DFT results

r²SCAN run on Ni21Sb2P6 (space group Fm-3m) finished: real part of the dielectric function at 633 nm = 3.7, ε″(633 nm) = 16
r²SCAN run on La2PdZn3Ge4 (space group P-4m2, tetragonal) finished: real part of the dielectric function at 633 nm = -2.7, ε″(633 nm) = 25
r²SCAN run on Nb5Rh4Ir (space group P4/mmm) finished: real part of the dielectric function at 633 nm = 5.2, ε″(633 nm) = 34
r²SCAN run on LaMgPt2Al (space group I-4m2, tetragonal) finished: real part of the dielectric function at 633 nm = -8.4, ε″(633 nm) = 12
r²SCAN run on LaAgAl (space group C2/m, monoclinic) finished: real part of the dielectric function at 633 nm = -2.5, ε″(633 nm) = 20
r²SCAN run on Rh2FeAl (space group P4/mmm) finished: real part of the dielectric function at 633 nm = 6.5, ε″(633 nm) = 20
r²SCAN run on LaY3P4 (space group Cmmm, orthorhombic) finished: real part of the dielectric function at 633 nm = 8.1, ε″(633 nm) = 9.5
r²SCAN run on ScAgGe2 (space group P4/mmm, tetragonal) finished: real part of the dielectric function at 633 nm = -9.1, ε″(633 nm) = 22